DFT results

| Compound | Symmetry | Case | Functional | Remark | Electron affinity (EA) [eV] | experiment |
|---|---|---|---|---|---|---|
| Ga4TeSeS2 | Cm | sheet, 2 layers | DFT (LDA) | doubtful | 4.88 | - |
| TiGe2O6 | C2 | (001) surface, 5.9 Å film | DFT (PBE) | - | 5.00 | - |
| (0 0 1) B1 AlN surface | - | film 12.2 angstroms in thickness | DFT (LDA) | - | 1.28 | AlN (phase not stated): electron affinity = 1.9 eV (clean surface, approximate) |
| Ge4Se3Te | Cmc21 | sheet, 2 layers | rev-vdW-DF2 | doubtful | 3.78 | - |
| (0 0 1) orthorhombic HfO2 surface | Pbca | film 5.0 angstroms in thickness | HSE06@PBE | - | 3.65 | HfO2 (phase not stated): electron affinity = 2.7 eV |
| (11-20) rhombohedral Ga2NP surface | R3m | film 7.0 angstroms in thickness | DFT (LDA) | - | 4.56 | - |
| trigonal HfSSe | P-3m1 | ultrathin sheet, 1L | PBE+D3(BJ) | - | 4.98 | - |
| (11-20) trigonal Ga2AlAs3 surface | P3m1 | film 10.1 angstroms in thickness | hybrid DFT (HSE06) | - | 4.14 | - |